First-principles data

Compound	System	Method	Remark	Result
chlorinated monoclinic HfO2(-111) bearing 2.3 terminal Cl/nm² and 6.9 μ-Cl/nm²	one impact of a neutral 15 eV Ar atom, 0° incidence, aimed 0.1 Å from the midpoint of the widest opening between the uppermost atoms, line of flight 0.14 Å from an O atom lying 0.6 Å beneath the top and 1.89 Å from a Hf atom lying 0.1 Å beneath the top, T_slab = 0 K, depths below the topmost host atom (negative above)	r²SCAN molecular dynamics	the total energy wasn't well conserved; one trajectory, not a mean	kinetic energy of the slab (at 1.3 fs) 0.00 eV; kinetic energy of the slab (at 8.9 fs) 0.00 eV; kinetic energy of the slab (at 16.6 fs) 0.00 eV; kinetic energy of the slab (at 24.3 fs) 0.05 eV; kinetic energy of the slab (at 32.3 fs) 0.38 eV; kinetic energy of the slab (at 43.1 fs) 1.68 eV
clean MgO(100)	one impact of a neutral 35 eV Ar atom, incident along the normal, aimed at a point 0.1 Å from the middle of the widest gap between the top atoms, on a line that passes 1.40 Å from O at the top and 1.45 Å from Mg at the top, slab at 0 K, depths below the host's highest atom, negative above it	r²SCAN molecular dynamics	the total energy wasn't well conserved; one trajectory, not a mean	kinetic energy of the slab (at 1 fs) 0.00 eV; kinetic energy of the slab (at 6 fs) 0.00 eV; kinetic energy of the slab (at 11 fs) 0.00 eV; kinetic energy of the slab (at 16 fs) 0.03 eV; kinetic energy of the slab (at 21.4 fs) 0.78 eV; kinetic energy of the slab (at 25.1 fs) 3.86 eV
pristine Cu(111)	one impact of a neutral 25 eV Kr atom, incident perpendicular to a 0 K slab, targeted 0.1 Å from the uppermost Cu atom, undeflected path passing 0.10 Å from a top Cu atom and 1.36 Å from one 2.1 Å below the top, depths positive below and negative above the uppermost host atom	r²SCAN molecular dynamics	one trajectory, not a mean	kinetic energy of the slab (at 78 fs) 13.72 eV; kinetic energy of the slab (at 121.3 fs) 8.91 eV; kinetic energy of the slab (at 206.9 fs) 5.83 eV; kinetic energy of the slab (at 331.8 fs) 7.51 eV; kinetic energy of the slab (at 459 fs) 4.04 eV; kinetic energy of the slab (at 542.7 fs) 3.69 eV